Computed values

- Ba8Sr2Ca (P-1), neutral Sr vacancy, 33-atom cell, from the pure elements: vdW-DF3-opt1 (remark: doubtful: it includes the strain energy of another functional's geometry) defect formation energy 1.18 eV
- TaRh3Co3Al (Amm2, no. 38): hybrid DFT (HSE06) (remark: doubtful: the cell may not be fully relaxed) DOS within ~0.4 eV of EF 0.556 states/eV per atom
- La2AuCu, (110) surface slab, ~8 Å thick, indexed on the ordered crystal's axes, outermost Au replaced by Pt: DFT (PBEsol) DOS within ~0.2 eV of EF 0.865 states/eV per atom
- Y2O2BrI (P4mm), Te substituting for Br, 1 in 4: DFT-LDA (remark: doubtful: it includes the strain energy of another functional's geometry) substitution energy E_sub 3.14 eV
- (110) ordered Hf0.25Zr0.75N surface (P4/mmm, no. 123), film thickness 6.8 Å: DFT (r2SCAN) average nearest-neighbor distance 2.214 Å, slab thickness between the outermost nuclei 4.777 Å, minimum nearest-neighbour distance 2.130 Å
- GaAl6P4As3 (Imm2, no. 44), neutral antisite As on the P sublattice (site 2 of 2), cell size N_atoms = 28: DD-RSH-CAM calculated widest DOS gap near the Fermi level EF 1.922 eV, calculated ε(lowest unoccupied) − ε(highest occupied) 1.922 eV
- La4PdAg3 (Pmm2, no. 25), neutral La vacancy (next to 6 Ag and 1 Pd), vs. pure elements, 32 atoms/cell: optB88-vdW (remark: doubtful: it includes the strain energy of another functional's geometry) defect formation energy 2.04 eV
- gurimite (barium orthovanadate): hybrid DFT (HSE06) calculated widest DOS gap near the Fermi level EF 5.347 eV, calculated ε(lowest unoccupied) − ε(highest occupied) 5.347 eV; vs observed: optical gap 4.0 eV (rhombohedral, fundamental absorption boundary, optical absorption)